Calculated properties

With r²SCAN+rVV10, we obtain for trigonal Mo4SeTe7 [P3m1, trigonal] (-2.4% biaxial strain in the (0001) plane) a lattice strain perpendicular to the (0001) planes of 1.277 %.

Calculations on rhombohedral GeSi12C [R3m, rhombohedral] (+0.5% biaxial strain in the (0001) plane) with r2SCAN yield a lattice strain perpendicular to the (0001) planes of -0.198 %.

Calculations on ScHf2Fe9 [R-3m] (+3% biaxial strain in the (0001) plane) with PBEsol yield a lattice strain perpendicular to the (0001) planes of -2.153 %.

With r²SCAN+rVV10, we obtain for rhombohedral As2Ga2S3Te3 [R3m, rhombohedral] (+1% biaxial strain in the (0001) plane) a lattice strain perpendicular to the (0001) planes of -1.059 %.

Calculations on Sr3MnN3 [P63/m] (-0.5% biaxial strain in the (0001) plane) with r2SCAN yield a lattice strain perpendicular to the (0001) planes of 0.328 %.

With r²SCAN+rVV10, we obtain for trigonal TiSnPtS6 [P3m1, trigonal] (+1.6% biaxial strain in the (0001) plane) a lattice strain perpendicular to the (0001) planes of -1.576 %.

Calculations on trigonal Zr2Pt2Se5Te3 [P3m1, trigonal] (+1.2% biaxial strain in the (0001) plane) with r²SCAN+D3(BJ) yield a lattice strain perpendicular to the (0001) planes of -1.185 %.

Calculations on rhombohedral CaLa2RhO6 [R-3, rhombohedral] (-2.25% biaxial strain in the (0001) plane) with r2SCAN yield a lattice strain perpendicular to the (0001) planes of 2.181 %.

With r2SCAN, we obtain for rhombohedral In3Al2As2Sb3 [R3m, rhombohedral] (-3% biaxial strain in the (0001) plane) a lattice strain perpendicular to the (0001) planes of 1.709 %.

With PBEsol, we obtain for trigonal B2PAs [P3m1, trigonal] (+1.2% biaxial strain in the (0001) plane) a lattice strain perpendicular to the (0001) planes of -0.156 %.

Calculations on rhombohedral TiNBr [R-3m, rhombohedral] (-0.75% biaxial strain in the (0001) plane) with r²SCAN+D3(BJ) yield a lattice strain perpendicular to the (0001) planes of 0.473 %.

With r²SCAN+rVV10, we obtain for hexagonal Ta2MoS4Se2 [P-6m2, hexagonal] (+3% biaxial strain in the (0001) plane) a lattice strain perpendicular to the (0001) planes of -0.897 %.

Calculations on hexagonal TiSe2 [P63mc, hexagonal] (+0.8% biaxial strain in the (0001) plane) with r²SCAN+D3(BJ) yield a lattice strain perpendicular to the (0001) planes of -0.457 %.

With r2SCAN, we obtain for rhombohedral TaNb5C6 [R32, rhombohedral] (-1% biaxial strain in the (0001) plane) a lattice strain perpendicular to the (0001) planes of 0.370 %.

With r²SCAN+D3(BJ), we obtain for trigonal TiNb3S8 [P-3m1, trigonal] (-1% biaxial strain in the (0001) plane) a lattice strain perpendicular to the (0001) planes of 0.430 %.

With HSE06, we obtain for rhombohedral LuAlB2O6 [R-3, rhombohedral] (+0.8% biaxial strain in the (0001) plane) a lattice strain perpendicular to the (0001) planes of -0.709 %.